Simulation summary

- Zn2SiO4 in the amorphous state, reaction Si-O + H2O → Si-OH + H-O of one molecule with one Si-O bond, at one 1.66 Å bond picked as typical, with the attacked Si bonded to 4 O, and the leaving O to 2 Si and 1 Zn at angles of 120° and 121° to the bond, with the molecule beside it, before it reacts: r2SCAN+rVV10 (remark: a learned potential made the glass; other bonds change too) distance from the attacked Si to the leaving O 1.65 Å, distance from the attacked Si to the molecule's O 3.73 Å, distance from the molecule's O to the transferred H 0.98 Å, distance from the leaving O to the transferred H 2.82 Å
- gas-phase ion-pair formation e⁻ + Ru(cod)(CO)3 → Ru(cod)(CO)2⁻ + CO⁺ + e⁻, cod: 1,5-cyclooctadiene: r2SCAN-D4//ωB97X-D3(BJ) (remark: not checked against measurements) thermochemical threshold energy at 0 K 14.13 eV
- CH3NH2–NiSi(010) adsorption system (nickel/silicon surface termination, Miller indices in the b < a < c setting): r2SCAN+rVV10//rev-vdW-DF2 (remark: the same calculation in rev-vdW-DF2 missed its lab check) adsorption energy (negative if bound) -1.64 eV, formation energy (against CH4(g), NH3(g) and H2(g)) -0.49 eV
- pristine GaP(110), reaction AsH3(g) → AsH2* + H* (dissociative adsorption; AsH2 goes to the Ga atom and H to the P atom) at two bonded surface atoms (bare Ga and bare P), simulation cell of area 1.25 nm²: HSE06-D3(BJ)//r2SCAN+rVV10 (remark: its k-points omit Γ, so the gap may be too wide) calculated gap of the thin slab with its surface states (before the step) 2.34 eV, highest occupied level of the slab (before the step, relative to vacuum) -6.03 eV, lowest unoccupied level of the slab (before the step, relative to vacuum) -3.69 eV, calculated gap of the thin slab with its surface states (at the transition state) 2.40 eV, calculated gap of the thin slab with its surface states (with the products adsorbed) 2.38 eV
- beta-silicon nitride, C_Si-Al_Si, 0 charge state, S = 1/2, symmetry close to C1: DD-PBE0 on HSE06 geometries net spin on all the Al atoms 0.00 electrons, net spin on all the C atoms 0.00 electrons, net spin on all the N atoms 0.98 electrons, net spin on all the Si atoms 0.02 electrons
- ordered Hf0.5Zr0.5O2 (P2_1), In_Hf defect, atomically ordered alloy: DD-RSH-CAM (remark: this method missed its lab check) transition level above valence band (+1/-1) 1.68 eV, transition level below conduction band (+1/-1) 5.06 eV
- hydrogenated amorphous silicon carbonitride (SiCN:H) with 39% H (modelled as Si36N22C28H54), reaction Si-CH3 + HCl → Si-Cl + CH4 of one molecule with one Si-CH3 bond, at one 1.87 Å bond picked for a low transition state, with the attacked Si bonded to 1 N and 3 C, and the leaving C to 3 H and 1 Si at angles of 111°, 111° and 112° to the bond: r2SCAN+rVV10 (remark: barely checked against measurements; the glass is a bond-switching model; probably about 0.2 eV too low, to judge by coupled cluster on molecules; the highest of 2 saddles; a higher saddle may lie on the way) transition-state energy (relative to the free gas and the empty glass) 0.57 eV, activation barrier (from the molecule's lowest state beside the bond) 0.85 eV
- B-tantala, Zn_i defect: r2SCAN meta-GGA distance from the Zn atom to its nearest neighbour, O (charge +2) 1.92 Å
- detachment of PF from surface-bound Mo(PF), with both PF and Mo staying adsorbed, on Mo(110): rev-vdW-DF2 (remark: this method puts whole depositions too far uphill) reaction energy (each species adsorbed separately) -0.01 eV
- 2H-aluminum nitride, Mo_i defect, neutral defect, directionally averaged: PBEsol (partly with r2SCAN force constants) + T-matrix and Boltzmann transport (remark: the same calculation in r2SCAN missed its lab check; from a small supercell, whose images affect the defect strongly) threshold defect concentration (lowering the lattice thermal conductivity at 300 K by 10%) 4.1e+18 cm⁻³, threshold defect concentration (lowering the lattice thermal conductivity at 300 K by 50%) 4.7e+19 cm⁻³
- manganese at the coincidence-lattice interface between Mo(110) and the Si-terminated (111) face of cubic 3C-SiC, on the most open Mo position, 1 solute per 0.84 nm², 6:5 surface-cell ratio, 19.5° in-plane rotation, SiC under 2.3% and 0.2% strain: r2SCAN meta-GGA (remark: not checked against measurements; an idealized interface, with no sites tried inside the SiC) segregation energy from a substitutional site in bulk Mo (negative if bound) -0.26 eV
- isolated neutral Sr–Pd diatomic system, pair energy minus the sum of the isolated-atom energies, lowest state found: scalar-relativistic LDA (remark: not checked against measurements) interaction energy (0.7 Å apart) 858.9 eV, interaction energy (0.8 Å apart) 520.0 eV, interaction energy (0.9 Å apart) 311.7 eV, interaction energy (1 Å apart) 188.4 eV, interaction energy (1.1 Å apart) 115.6 eV, interaction energy (1.2 Å apart) 71.51 eV
- zirconium nitride (Fm-3m), nickel diffusion by exchange with a vacancy, N-site substitutional–vacancy pair, vacancy also on the N site: RPBE on r2SCAN geometries (remark: the same calculation in r2SCAN missed its lab check) activation energy of diffusion at a fixed vacancy concentration 2.75 eV
- Si3H8 on Si-terminated hexagonal MoSi2(10-11): detailed balance with unit sticking on rev-vdW-DF2 (remark: this method missed its lab check on binding energies) log10 of the desorption rate constant in s⁻¹ (200 °C) 11.2, log10 of the desorption rate constant in s⁻¹ (300 °C) 12.0, log10 of the desorption rate constant in s⁻¹ (400 °C) 12.5
- the reaction CCCHCCHO* → CCCHCCO* + H* on Cu(111): harmonic transition-state theory on optB88-vdW//rev-vdW-DF2 (remark: the same calculation in rev-vdW-DF2 missed its lab check on barriers) log10 of the forward rate constant in s⁻¹ (200 °C) 3.0, log10 of the forward rate constant in s⁻¹ (300 °C) 4.9, log10 of the forward rate constant in s⁻¹ (400 °C) 6.3, log10 of the backward rate constant in s⁻¹ (300 °C, per site at unit coverages) 8.1
- BuSH adsorbed on hydroxylated monoclinic ZrO2(-111), with 4.5 bridging OH per nm², molecularly adsorbed at 0.75 per nm²: RPBE-D3//r2SCAN+rVV10 (remark: not checked against measurements; at best metastable, as a reacted form is lower in r2SCAN+rVV10; a bond of the surface opens) adsorption energy (negative if bound) -1.05 eV